Calculated properties

We ran r2SCAN+rVV10 on a (010) slab of SnBaS2 (P21/c) (outermost layer BaS, subsurface Sn) and found that its surface energy γ is 0.36 J m⁻².
When a (10-12) slab of AlSiSe3 (P-31m) (outermost layer half a layer of Se, subsurface half a layer of Se, AlSi, half a layer of Se and 2 Se) is calculated with r2SCAN+rVV10, the surface energy γ is 0.35 J m⁻².
When the (10-2) surface of As2S3O12 (P21/c) (ending in O over half a plane of O and O) is calculated with r2SCAN+rVV10, the surface energy γ is 0.43 J m⁻².
When a (101) slab of tetragonal TaAgO3 (outermost layer O, subsurface AgTaO) is calculated with DFT (r2SCAN), the surface energy γ is 0.87 J m⁻².
We ran DFT (r2SCAN) on the (100) surface of TmRuB2 (Pnma) (ending in Tm over 2 B) and found that its surface energy γ is 2.56 J m⁻².
When a (010) slab of NiSi2P3 (Imm2) (outermost layer SiP, subsurface NiP) is calculated with DFT (r2SCAN), the surface energy γ is 0.99 J m⁻².
When a (001) slab of Cu3PSe4 (I-42m) (outermost layer half a layer of Cu, subsurface 2 Se) is calculated with DFT (r2SCAN), the surface energy γ is 0.40 J m⁻².
We ran DFT (r2SCAN) on a (101) slab of Pt2SmSi2 (P4/nmm) (outermost layer half a layer of Sm, subsurface PtSi) and found that its surface energy γ is 1.49 J m⁻².